Relaxed structures from a DFT study of the In vacancy at the P core of the perfect 60° dislocation in InP (F-43m)

They can include metastable forms and reference structures, such as a clean host or a free molecule. Learned potentials proposed many of the starting structures, and made any amorphous part.

The defect in the dipole's cell (In287P288, charge -1), relaxed in r2SCAN:
575
Lattice="19.6787 -20.5315 -0.9592 23.5939 20.5315 0.4259 0 0 16.707" pbc="T T T"
P 25.753 -0.468 -0.313
P 23.927 -3.844 -0.032
In 19.044 -2.971 -0.036
In 26.339 -2.987 -0.032
In 24.029 -16.701 0.148
P 21.711 -7.257 0.138
In 24.116 -6.407 0.111
P 16.703 -3.878 0.063
P 31.574 -3.566 0.106
P 21.549 -17.548 0.187
P 24.156 -14.118 0.216
In 26.603 -13.28 0.229
In 19.36 -13.249 0.25
P 26.648 -10.68 0.208
In 21.786 -9.821 0.203
In 29.077 -9.803 0.24
P 29.089 -7.185 0.159
In 16.902 -6.419 0.207
In 31.517 -6.224 0.207
In 16.826 -16.696 0.251
P 16.965 -14.143 0.316
P 19.386 -10.689 0.255
In 14.627 -9.858 0.366
P 14.548 -7.33 0.365
In 12.057 -3.132 0.432
In 34.205 -2.895 0.409
P 11.471 -0.694 0.351
P 12.24 -10.704 0.492
In 9.807 -6.55 0.583
P 42.172 -0.476 0.559
In 37.481 0.427 0.604
P 7.41 -7.324 0.732
P 9.743 -4.063 0.667
P 35.005 -0.42 0.685
P 38.015 2.945 0.751
In 5.389 -2.934 0.855
In 33.454 4.062 0.927
In 35.861 7.309 0.862
In 8.664 0.368 0.996
P 33.446 6.568 0.982
P 6.099 -0.461 1.073
In 1.376 0.445 1.05
P 31.096 3.177 1.057
In 31.02 10.697 1.081
P 9.233 2.913 1.2
In 28.665 7.353 1.164
P 28.625 9.875 1.191
In 11.783 3.605 1.311
P 11.78 6.263 1.284
P 26.315 6.422 1.302
In 14.184 7.215 1.341
P 14.212 9.833 1.273
P 21.493 9.813 1.341
In 16.647 10.674 1.332
In 23.892 10.693 1.296
P 23.962 13.246 1.329
P 16.731 13.259 1.33
In 26.358 14.154 1.266
In 26.446 3.878 1.361
P 19.12 6.395 1.399
In 21.523 7.253 1.376
In 19.179 14.092 1.359
P 19.412 16.653 1.422
P 26.566 16.696 1.355
In 21.878 17.541 1.411
P 16.858 2.962 1.483
P 24.105 2.96 1.484
In 19.259 3.831 1.498
P 14.961 -0.54 1.631
P 29.317 -0.419 1.732
In 17.288 0.419 1.72
In 24.516 0.428 1.743
P 22.15 -0.459 1.777
In 22.657 -2.987 2.032
In 31.424 0.855 2.025
P 20.275 -3.849 2.072
P 27.675 -3.801 2.092
In 15.5 -3.009 2.143
In 30.117 -2.895 2.134
P 25.372 -7.245 2.21
In 20.486 -6.403 2.219
In 27.794 -6.381 2.229
P 17.955 -17.583 2.329
In 20.381 -16.674 2.274
P 20.535 -14.111 2.332
In 22.957 -13.249 2.297
P 22.996 -10.677 2.291
P 30.279 -10.728 2.342
In 18.195 -9.827 2.345
In 25.417 -9.824 2.282
P 18.107 -7.276 2.296
P 32.731 -7.163 2.318
In 15.82 -13.255 2.411
P 15.818 -10.718 2.437
In 13.365 -6.524 2.479
In 35.204 -6.393 2.456
P 13.233 -4.014 2.481
P 35.395 -3.813 2.502
In 11.045 -9.903 2.596
P 11 -7.394 2.644
In 37.919 -2.999 2.555
In 41.04 0.419 2.648
P 38.578 -0.493 2.682
In 6.29 -6.427 2.838
In 8.793 -3.142 2.831
In 34.055 0.676 2.811
In 36.961 3.91 2.848
P 6.388 -3.897 2.949
P 37.022 6.436 2.927
P 34.566 3.157 2.991
In 4.965 0.444 3.147
In 32.263 7.37 3.087
P 9.58 -0.709 3.239
P 2.475 -0.438 3.156
P 5.497 2.982 3.233
In 29.918 4.041 3.159
P 29.872 6.548 3.238
P 32.219 9.879 3.151
In 8.009 3.778 3.27
P 8.11 6.373 3.3
In 13.003 10.74 3.347
In 27.45 10.727 3.291
P 27.487 13.262 3.348
P 13.131 2.839 3.445
P 15.449 6.369 3.449
In 10.571 7.174 3.357
In 25.113 7.279 3.394
P 17.862 9.808 3.427
P 25.072 9.827 3.38
In 20.283 10.663 3.429
P 20.367 13.227 3.445
In 22.786 14.109 3.423
In 25.445 17.585 3.448
P 27.646 3.007 3.454
In 15.541 3.78 3.537
P 22.734 6.392 3.468
In 17.869 7.231 3.476
P 23.018 16.663 3.495
In 13.552 0.264 3.572
P 20.508 2.965 3.608
In 22.888 3.838 3.56
In 20.899 0.424 3.838
In 28.073 0.497 3.782
P 18.523 -0.456 3.863
P 25.755 -0.472 3.862
P 23.927 -3.849 4.144
In 19.049 -2.976 4.146
In 26.339 -2.991 4.145
P 21.709 -7.263 4.313
P 29.089 -7.19 4.333
In 24.114 -6.412 4.286
P 16.708 -3.881 4.25
P 31.574 -3.569 4.281
P 21.527 -17.54 4.367
In 16.826 -16.695 4.426
In 23.987 -16.664 4.354
P 24.143 -14.093 4.395
In 19.358 -13.252 4.426
In 26.588 -13.258 4.412
P 19.382 -10.692 4.431
P 26.643 -10.668 4.382
In 21.784 -9.828 4.379
In 29.079 -9.808 4.413
In 16.908 -6.424 4.389
In 31.516 -6.228 4.381
P 16.961 -14.14 4.493
In 14.639 -9.897 4.542
P 14.57 -7.374 4.538
P 11.418 -0.686 4.479
In 12.059 -3.136 4.566
In 34.206 -2.896 4.583
P 12.253 -10.744 4.652
P 42.148 -0.476 4.736
In 9.819 -6.637 4.763
In 37.483 0.431 4.775
P 7.404 -7.347 4.907
P 9.789 -4.149 4.891
P 35.007 -0.419 4.858
P 38.013 2.952 4.927
In 5.348 -2.943 5.049
In 35.866 7.276 5.032
In 33.453 4.051 5.102
In 1.332 0.457 5.239
P 31.095 3.165 5.232
P 33.445 6.555 5.157
P 6.035 -0.459 5.284
In 8.57 0.357 5.293
In 28.661 7.342 5.34
In 31.016 10.671 5.258
P 9.201 2.877 5.399
P 28.618 9.864 5.367
In 26.344 14.144 5.447
In 11.768 3.577 5.5
In 26.444 3.872 5.537
P 11.77 6.235 5.471
P 26.311 6.415 5.477
In 14.18 7.196 5.521
P 14.206 9.817 5.452
P 21.482 9.803 5.518
In 16.642 10.664 5.51
In 23.88 10.685 5.473
P 16.726 13.25 5.507
P 23.949 13.24 5.506
In 19.175 14.086 5.537
P 26.535 16.692 5.536
P 19.106 6.378 5.576
In 21.51 7.241 5.553
P 19.406 16.648 5.6
In 21.87 17.538 5.592
P 16.834 2.943 5.666
P 24.103 2.953 5.659
In 19.245 3.811 5.677
P 14.823 -0.549 5.869
P 22.157 -0.468 5.949
P 29.317 -0.424 5.907
In 17.201 0.391 5.904
In 24.52 0.423 5.918
In 22.658 -2.995 6.211
In 31.427 0.846 6.2
P 20.275 -3.855 6.254
P 27.676 -3.805 6.266
In 15.51 -3.006 6.328
In 30.118 -2.899 6.309
P 25.372 -7.246 6.386
In 20.487 -6.409 6.399
In 27.794 -6.383 6.403
P 17.951 -17.58 6.508
In 20.376 -16.67 6.468
P 20.532 -14.109 6.512
In 22.954 -13.247 6.493
P 22.994 -10.675 6.472
P 30.277 -10.727 6.517
In 18.194 -9.833 6.526
In 25.415 -9.824 6.466
P 18.107 -7.283 6.479
P 32.729 -7.164 6.493
In 15.818 -13.259 6.596
P 15.815 -10.722 6.631
In 13.376 -6.578 6.636
In 35.202 -6.393 6.632
P 13.257 -4.061 6.59
P 35.392 -3.814 6.678
In 37.913 -2.998 6.732
In 11.059 -9.982 6.763
P 11.027 -7.484 6.802
In 41.027 0.422 6.832
P 38.569 -0.492 6.858
In 6.274 -6.473 7.015
In 8.723 -3.259 7.003
In 34.058 0.675 6.989
In 36.96 3.912 7.03
P 6.323 -3.94 7.129
P 37.017 6.439 7.118
P 34.564 3.156 7.17
P 2.432 -0.431 7.338
In 4.892 0.477 7.348
In 29.917 4.029 7.334
In 32.259 7.349 7.263
P 32.216 9.857 7.327
P 5.474 3 7.415
P 29.867 6.535 7.413
P 9.351 -0.805 7.51
In 7.979 3.807 7.472
P 8.1 6.391 7.472
In 10.565 7.178 7.541
In 13.002 10.74 7.524
In 27.438 10.712 7.466
P 27.467 13.245 7.525
P 27.643 3 7.63
P 15.436 6.351 7.633
P 22.73 6.386 7.642
In 25.109 7.271 7.569
P 17.857 9.798 7.605
P 25.061 9.818 7.555
In 20.278 10.657 7.608
P 20.363 13.222 7.623
In 22.782 14.106 7.605
In 25.436 17.583 7.643
P 13.09 2.825 7.667
In 15.534 3.762 7.73
In 22.888 3.833 7.734
In 17.862 7.219 7.656
P 23.01 16.661 7.677
P 20.508 2.959 7.782
In 13.57 0.299 7.944
P 18.524 -0.463 8.011
P 25.757 -0.476 8.037
In 20.901 0.418 7.999
In 28.075 0.492 7.958
P 23.93 -3.851 8.322
In 19.046 -2.981 8.326
In 26.341 -2.994 8.321
P 16.702 -3.885 8.432
P 21.711 -7.264 8.492
P 29.089 -7.186 8.507
In 24.117 -6.414 8.465
P 31.575 -3.567 8.457
P 21.533 -17.539 8.552
In 16.825 -16.697 8.608
In 24.007 -16.681 8.584
P 24.148 -14.103 8.581
In 19.358 -13.253 8.61
In 26.593 -13.268 8.614
P 19.383 -10.694 8.611
P 26.645 -10.672 8.56
In 21.784 -9.827 8.56
In 29.076 -9.802 8.59
In 16.902 -6.43 8.568
In 31.517 -6.225 8.557
P 11.261 -0.937 8.61
P 16.961 -14.143 8.675
In 14.628 -9.882 8.731
P 14.553 -7.353 8.739
In 12.06 -3.399 8.695
In 34.206 -2.895 8.76
P 12.242 -10.727 8.867
In 9.821 -6.809 8.919
P 42.138 -0.475 8.916
P 9.779 -4.34 8.977
P 35.007 -0.42 9.037
In 37.483 0.43 8.956
P 7.384 -7.392 9.081
P 38.012 2.95 9.107
In 35.864 7.289 9.227
In 5.362 -2.944 9.256
In 33.454 4.054 9.282
P 33.445 6.559 9.339
In 1.321 0.463 9.441
P 31.095 3.171 9.412
In 30.999 10.632 9.434
P 5.927 -0.421 9.483
In 8.351 0.486 9.536
In 28.654 7.325 9.516
P 28.602 9.843 9.541
P 9.163 2.938 9.594
P 14.206 9.824 9.628
In 26.348 14.151 9.631
In 11.759 3.616 9.735
In 26.442 3.865 9.713
P 11.761 6.26 9.657
P 26.304 6.407 9.653
In 14.179 7.205 9.707
In 21.519 7.247 9.729
P 21.488 9.808 9.695
In 16.643 10.668 9.688
In 23.887 10.689 9.653
P 23.954 13.243 9.685
P 16.725 13.253 9.683
In 19.174 14.088 9.715
P 26.542 16.699 9.724
P 16.852 2.954 9.847
P 24.101 2.95 9.835
P 19.115 6.386 9.752
P 19.4 16.65 9.776
In 21.862 17.539 9.773
In 19.26 3.822 9.852
P 14.896 -0.535 10.055
P 22.155 -0.468 10.117
P 29.319 -0.422 10.085
In 17.262 0.408 10.064
In 24.519 0.42 10.09
P 20.276 -3.856 10.43
P 27.677 -3.803 10.444
In 22.659 -2.995 10.386
In 31.427 0.85 10.378
In 15.478 -3.028 10.499
In 30.12 -2.896 10.486
P 22.998 -10.675 10.65
In 25.419 -9.823 10.643
P 25.374 -7.245 10.564
In 20.487 -6.409 10.575
In 27.796 -6.382 10.581
P 17.951 -17.582 10.688
In 20.378 -16.675 10.651
P 20.536 -14.111 10.691
In 22.959 -13.247 10.673
P 30.279 -10.706 10.692
In 18.195 -9.832 10.704
P 18.107 -7.282 10.655
P 32.732 -7.154 10.669
P 10.23 -0.912 10.659
In 15.818 -13.255 10.775
P 15.815 -10.717 10.81
In 13.359 -6.533 10.844
In 35.205 -6.388 10.809
P 13.207 -4.014 10.844
P 35.393 -3.809 10.856
In 37.915 -2.996 10.912
In 11.049 -9.926 10.982
P 11.002 -7.419 11.049
In 8.901 -3.218 11.048
P 38.571 -0.491 11.039
In 41.031 0.421 11.018
In 6.311 -6.402 11.18
In 34.057 0.675 11.167
In 36.96 3.911 11.21
P 6.452 -3.87 11.296
P 34.564 3.156 11.349
P 37.02 6.437 11.301
In 32.262 7.362 11.446
P 2.429 -0.433 11.521
In 29.918 4.037 11.515
P 32.217 9.872 11.511
P 5.521 2.973 11.613
P 29.871 6.544 11.593
In 27.458 10.734 11.643
In 4.921 0.432 11.673
P 8.111 6.379 11.66
In 10.559 7.204 11.736
In 25.118 7.282 11.747
P 25.078 9.831 11.733
In 13.005 10.752 11.702
P 27.507 13.27 11.695
P 27.645 3.006 11.808
In 8.069 3.767 11.809
P 15.461 6.391 11.808
P 22.739 6.396 11.82
In 17.881 7.243 11.831
P 17.868 9.817 11.781
In 20.288 10.668 11.785
P 20.368 13.231 11.8
In 22.786 14.11 11.783
In 25.429 17.591 11.829
P 13.139 2.9 11.852
In 15.554 3.807 11.904
In 22.895 3.841 11.911
P 23.007 16.663 11.853
P 20.516 2.968 11.96
In 13.592 0.351 12.064
In 28.075 0.496 12.136
P 18.542 -0.454 12.186
P 25.757 -0.473 12.214
In 20.916 0.426 12.172
P 23.93 -3.849 12.498
In 19.042 -2.976 12.496
In 26.341 -2.991 12.498
P 11.305 -0.64 12.509
In 24.118 -6.412 12.642
P 16.698 -3.88 12.601
P 31.575 -3.563 12.636
P 21.539 -17.545 12.73
In 24.017 -16.682 12.736
P 26.647 -10.665 12.74
In 21.787 -9.826 12.737
P 21.712 -7.262 12.669
P 29.091 -7.18 12.687
In 16.903 -6.423 12.743
In 31.518 -6.221 12.736
In 16.825 -16.696 12.785
P 24.157 -14.101 12.758
In 19.36 -13.252 12.785
In 26.606 -13.26 12.783
P 19.386 -10.692 12.787
In 29.079 -9.796 12.77
P 16.963 -14.141 12.852
In 14.631 -9.871 12.909
P 14.556 -7.344 12.919
In 12.039 -3.061 12.928
In 34.206 -2.893 12.939
P 12.249 -10.724 13.05
In 9.802 -6.517 13.125
P 42.146 -0.474 13.101
In 37.482 0.43 13.135
P 35.006 -0.418 13.216
P 7.413 -7.31 13.259
P 9.749 -4.013 13.256
P 38.013 2.95 13.285
In 5.341 -2.882 13.401
In 35.864 7.293 13.405
In 33.454 4.057 13.46
P 33.446 6.562 13.518
P 6.25 -0.545 13.55
In 1.337 0.449 13.63
P 31.095 3.174 13.591
In 31.025 10.707 13.61
P 9.315 2.684 13.741
In 28.667 7.358 13.694
P 28.63 9.882 13.72
P 11.802 6.315 13.824
P 26.318 6.425 13.831
P 14.221 9.854 13.805
In 23.891 10.689 13.829
In 26.357 14.138 13.8
In 11.683 3.672 13.873
In 26.449 3.881 13.891
P 19.122 6.398 13.929
In 14.199 7.242 13.881
In 21.525 7.254 13.907
P 21.493 9.813 13.872
In 16.655 10.686 13.865
P 23.96 13.24 13.859
P 16.733 13.267 13.861
In 19.181 14.096 13.893
P 26.557 16.671 13.879
P 16.864 2.975 14.019
P 24.109 2.961 14.013
In 19.267 3.835 14.031
P 19.407 16.655 13.956
In 21.87 17.542 13.955
P 14.94 -0.513 14.174
In 17.282 0.432 14.238
P 22.161 -0.46 14.295
P 29.316 -0.419 14.264
In 24.525 0.429 14.268
P 20.275 -3.849 14.602
P 27.676 -3.8 14.623
In 22.658 -2.988 14.56
In 31.424 0.854 14.56
P 25.374 -7.243 14.743
In 20.487 -6.403 14.75
In 15.485 -2.999 14.672
In 30.119 -2.894 14.664
In 20.38 -16.673 14.818
In 22.961 -13.246 14.841
P 22.999 -10.674 14.827
In 25.42 -9.822 14.821
P 18.109 -7.279 14.829
P 32.732 -7.151 14.848
In 27.796 -6.38 14.76
P 17.954 -17.582 14.863
P 20.538 -14.11 14.867
In 15.819 -13.252 14.949
P 30.281 -10.705 14.873
In 18.197 -9.828 14.878
P 15.819 -10.715 14.984
In 13.351 -6.476 15
In 35.206 -6.386 14.987
P 13.201 -3.957 14.994
P 35.394 -3.808 15.034
In 11.041 -9.874 15.133
In 37.915 -2.997 15.089
P 10.993 -7.363 15.183
P 38.572 -0.492 15.217
In 41.031 0.42 15.196
In 34.055 0.676 15.345
In 6.32 -6.373 15.37
In 8.793 -2.832 15.36
In 36.96 3.912 15.387
P 6.443 -3.849 15.453
P 34.565 3.157 15.526
P 37.022 6.438 15.475
P 9.8 -0.47 15.615
In 5.08 0.385 15.584
In 32.264 7.381 15.619
P 2.522 -0.445 15.678
P 5.555 2.951 15.747
In 8.108 3.742 15.702
In 29.919 4.048 15.691
P 32.22 9.893 15.682
P 8.123 6.363 15.823
P 29.874 6.556 15.768
In 27.463 10.746 15.822
In 10.566 7.202 15.889
In 25.122 7.288 15.924
P 25.085 9.837 15.91
In 13.006 10.755 15.879
P 27.516 13.281 15.877
P 13.135 2.865 15.958
P 27.647 3.012 15.985
P 15.461 6.383 15.982
P 22.744 6.4 15.998
In 17.877 7.241 16.009
P 17.87 9.818 15.957
In 20.29 10.669 15.961
P 20.374 13.233 15.976
In 22.794 14.113 15.955
P 23.032 16.665 16.026
In 25.465 17.592 15.979
P 20.52 2.972 16.138
In 15.534 3.791 16.072
In 22.897 3.846 16.089
In 13.58 0.289 16.17
In 28.072 0.501 16.314
P 18.549 -0.447 16.366
In 20.92 0.43 16.353
